Simulation summary

methylated amorphous SiO2 with 2.8 Si-CH3/nm² and 1.4 OH/nm² (model of SiOCH), RuO4 adsorbed on a full inhibitor layer of butyltrihydroxysilane (bound by Si(nBu)(OH)3 → SiC4H11O3* + H*; 2.8 per nm²), less one molecule per cell,, cell footprint 1.45 nm² by rev-vdW-DF2//r2SCAN+rVV10 (remark: not checked against measurements; one patch of a glass that a learned potential made; the slab may have a lower form) -> molecular adsorption energy (negative if bound) -0.63 eV
amorphous silicon oxycarbide with 9% C and no H (modelled as Si42C10O64), one N2 molecule, at one cell's bottleneck, in a ring of 12 Si, 1 C and 11 O atoms, centred 2.82 Å from the nearest atom of the undisturbed glass, closest contact N to O 2.90 Å, at the transition state by r2SCAN+rVV10 (remark: the glass is a bond-switching model; for the intact gas, which may also react with the glass; the top is approximate, as no saddle converged) -> highest harmonic eigenfrequency of the guest with the glass immobilised 2500 cm⁻¹, harmonic wavenumber ν̃ of the 2nd highest guest mode in a rigid glass matrix 150 cm⁻¹, harmonic wavenumber ν̃ of the 3rd highest guest mode in a rigid glass matrix 120 cm⁻¹, 4th highest harmonic frequency from the guest-only partial Hessian 100 cm⁻¹, 5th highest harmonic frequency from the guest-only partial Hessian 90 cm⁻¹
gaseous Pd(hfac)2⁺, doublet, cation of: bis(hexafluoroacetylacetonato)palladium by ωB97X-D3(BJ) -> net atomic charge of palladium in the Hirshfeld scheme 0.74 e, least positive Hirshfeld charge on one hexafluoroacetylacetonato ligand -0.13 e, most positive Hirshfeld charge on one hexafluoroacetylacetonato ligand 0.38 e, unpaired spin population on palladium from Hirshfeld analysis 0.06, lowest Hirshfeld spin population on one hexafluoroacetylacetonato ligand 0.01, highest Hirshfeld spin population on one hexafluoroacetylacetonato ligand 0.93
PO adsorbed on Si-terminated C54-TiSi2(111) by optB88-vdW//rev-vdW-DF2 (remark: the same calculation in rev-vdW-DF2 missed its lab check) -> reaction energy to form it from the gases H2O, PH3 and H2 -1.02 eV
fluorinated wurtzite ZnO(10-10) with 11.9 F/nm², ligand transfer F* + HI → I* + HF, which hands I to a top Zn atom (originally bonded to 4 F and 1 O), simulation cell with a 1.34 nm² cross-section parallel to the surface by r2SCAN+rVV10 (remark: the surface is metastable, as it has a lower form) -> ZPE correction to Ea (from the adsorbed state) -0.03 eV, zero-point vibrational energy correction to the TS energy, with separated reactants as the zero of energy 0.02 eV, ΔZPE of adsorption before reaction 0.05 eV, zero-point contribution to the reaction energy with reactants and products both at infinite separation 0.07 eV
diamond-cubic Ge, point defect Ru_Ge by hybrid DFT (HSE06) (remark: a further charge may be stable; this method missed its lab check) -> most positive thermodynamically stable charge state 0.00 e, minimum stable charge q_min -1 e
ZnO (space group P63mc) doped with 2.6×10²¹ cm⁻³ H (6.25% of the O sublattice), periodic dopant array, charge state q = 0, cell fixed to the undoped r2SCAN lattice, local symmetry 3m, no SOC by HSE06 on r2SCAN geometries (remark: this method missed its lab check; another form is close in energy, and other methods may prefer it) -> theoretical change in Eg with doping (host-like valence edge to host-like conduction edge) 0.250 eV
Si(001)-(2×1) with no spectator adsorbates around the reaction site, reaction SiH2CH3* → SiH(CH3)* + H* (decomposition of an adsorbed fragment; the group's H moves to a surface Si atom that is bonded to its site, and its Si atom bonds to a surface Si atom that is bonded to its site) at neighbouring atoms of two dimers in one row (Si-SiH2CH3 and Si-H), cell cross-section 2.36 nm² parallel to the surface by transition-state theory on HSE06-D3(BJ)//r2SCAN+rVV10 (remark: r2SCAN+rVV10 missed its lab check on barriers; a bare dimer is flat rather than buckled in some state) -> log10 of the rate coefficient for crossing the barrier, in s⁻¹, at 400 °C 8.0, log10 of the rate coefficient for crossing the barrier, in s⁻¹, at 600 °C 9.0, log10 of the rate coefficient for crossing the barrier, in s⁻¹, at 800 °C 9.5, log10 of the rate coefficient for crossing the barrier, in s⁻¹, at 1000 °C 9.9
CCCCC* fragmentation step giving CCC* + C2* on a CoAl(110) slab with an Al/Co mixed termination by harmonic transition-state theory on optB88-vdW//rev-vdW-DF2 (remark: the same calculation in rev-vdW-DF2 missed its lab check on barriers) -> log10 of the forward rate constant in s⁻¹ at 200 °C -1.9, log10 of the forward rate constant in s⁻¹ at 300 °C 0.7, log10 of the forward rate constant in s⁻¹ at 400 °C 2.6
amorphous oxide with a metal composition of In:Ga:Zn = 4:2:3, Zn atom (bonded to 5 O; 3.88 Å from the defect) at interstitial H (charge -1; as H on metal; nearest metals In at 1.7 Å, In at 2.1 Å, Zn at 2.9 Å, Ga at 3.0 Å and In at 3.1 Å) by LAK on r2SCAN geometries (remark: such values missed their lab check; a learned potential made the glass; usually not the lowest form at this charge) -> ⁶⁷Zn quadrupole coupling C_Q (eQV_zz/h) -10.3 MHz
monoclinic Ga2O3, point defect Se_O, O site (CN = 3, two octahedral Ga neighbors), charge state 0, defect density 1e20 cm^-3 by HSE06 (partly with r2SCAN force constants) + T-matrix and Boltzmann transport (remark: the same calculation in r2SCAN missed its lab check) -> mean phonon-defect scattering rate τ⁻¹ at a frequency of 1.5 THz 1.5 ns⁻¹, mean phonon-defect scattering rate τ⁻¹ at a frequency of 2 THz 7.8 ns⁻¹, mean phonon-defect scattering rate τ⁻¹ at a frequency of 3 THz 48 ns⁻¹, mean phonon-defect scattering rate τ⁻¹ at a frequency of 4 THz 110 ns⁻¹, mean phonon-defect scattering rate τ⁻¹ at a frequency of 6 THz 83 ns⁻¹
solute Cl atom at the [1-10] symmetric tilt CSL boundary Σ19(331) in FCC Cu, A = 1.11 nm² per solute by DFT-PBEsol (remark: only its sign in r2SCAN was checked against measurements) -> Rice-Wang ΔW_sep per solute, no solute migration to a better surface site after cleavage (< 0 embrittling) -2.60 eV
Al(CH2CHCH2)(CH3)2(ads) on NiAl(110) with Al/Ni termination by detailed balance with unit sticking on r2SCAN+rVV10//rev-vdW-DF2 (remark: the same calculation in rev-vdW-DF2 missed its lab check on binding energies) -> log10 of the desorption rate constant in s⁻¹ at 200 °C 1.8, log10 of the desorption rate constant in s⁻¹ at 300 °C 4.7, log10 of the desorption rate constant in s⁻¹ at 400 °C 6.7
OH adsorbed on Rh(111) with an O precoverage of 6.0 nm⁻², 1.01 nm² of surface per periodic cell by rev-vdW-DF2 (remark: this method missed its lab check on clean surfaces) -> formation energy w.r.t. H2O(g) + H2(g) 0.36 eV, shift in adsorption energy vs. the clean surface (positive if weaker) 0.38 eV
Ag substitutional at the Se site of freestanding single-layer 2H-MoSe2 by dielectric-dependent range-separated hybrid r2SCAN -> stable charge state at midgap Fermi level 0.00 e, maximum stable defect charge q_max 1 e, most negative thermodynamically stable charge -1 e
TaN (space group P-6m2), W migration by the vacancy mechanism, on Ta's site, paired with a vacancy of Ta by RPBE on r2SCAN geometries (remark: the same calculation in r2SCAN missed its lab check) -> diffusion activation energy at constant vacancy concentration 3.43 eV
β-Si3N4(10-10) slab capped with 4.5 NH2/nm² and 4.5 NH/nm², etch step (*N)3Si(NH2) + HF(g) → (*N)3SiF + NH3(g) (HF replacing NH2), computational cell spanning 1.32 nm² in the surface plane by HSE06-D3(BJ)//r2SCAN+rVV10 with a CCSD(T) cluster correction (remark: r2SCAN+rVV10 missed its lab check on barriers; a higher saddle may lie on the way; the saddle covers only a later part of the step) -> activation barrier relative to the adsorbed reactants 1.08 eV, ΔETS vs. isolated reactants 0.39 eV
face-centered cubic Tl, crystal structure from r2SCAN by HSE06 + Boltzmann transport with a constant mean free path (remark: the same calculation in r2SCAN missed its lab check; the lattice has imaginary phonons at 295 K in one or more functionals) -> normal Hall coefficient at 295 K (low field, negative for n-type conduction) 1.02 ×10⁻¹⁰ m³/C
heavily aluminum-doped 4H-SiC (P6_3mc) with 1.56% silicon-site substitution (7.6×10²⁰ cm⁻³), periodic neutral impurity centers of 3m symmetry, hexagonal site with a first shell of 4 C, pristine r2SCAN lattice vectors, non-SOC calculation by TASK on r2SCAN geometries (remark: the same calculation in HSE06 missed its lab check; another form is close in energy, and other methods may prefer it) -> m_opt (pristine host, rigid-band model, equal hole density) 1.05 mₑ, rigid-band unscreened plasma energy of the pristine host at equal hole density 0.999 eV
zinc-blende AlP, point defect Mo_Al by hybrid DFT (HSE06) -> luminescence band width at 300 K for capture of a hole by the defect with charge 0 0.30 eV
attack of OH⁻ on Si(CH2SiH3)2(OH)-CH2SiH3 (a cluster representing SiC or SiCO) with Si–C cleavage in water, 1 M etchant, 3 more waters treated explicitly, associative channel by B3LYP-D4/C-PCM (remark: this method missed its lab check) -> rise in G at 25 °C evaluated between the same two points as the ωB97M-V barrier 144.7 kJ/mol
Al3 Ni2 (space group P-3m1, trigonal), point defect C_i, energetically preferred site, C with 1 Ni and 4 Al neighbors by DFT (r2SCAN) -> QTAIM atomic charge q(C) -2.35 e, V_Bader(C) 15.9 Å^3
atomic N adsorbed on Ni-terminated δ-Ni2Si(100) (axes b < a < c) by RPBE//rev-vdW-DF2 (remark: the same calculation in rev-vdW-DF2 missed its lab check) -> formation energy w.r.t. NH3(g) + H2(g) 1.36 eV
low-density a-InGaZnO4 (ρ = 5.53 g/cm³), interstitial H (charge 0; as H on metal; nearest metals Zn at 1.8 Å, Zn at 1.8 Å, Zn at 3.4 Å, Zn at 3.4 Å and Ga at 3.5 Å) by LAK on r2SCAN geometries (remark: not checked against measurements; a learned potential made the glass; this form is never the stable one in HSE06) -> overall ESR hyperfine broadening from In, Ga and H nuclei (standard deviation σ) 16.5 mT, root-mean-square width of the entire electron spin resonance spectrum arising from indium, gallium and hydrogen hyperfine interactions (neglecting the nucleus that broadens it most) 4.2 mT, participation ratio (PR) of the spin density as a fraction of a roughly 170-atom cell 0.042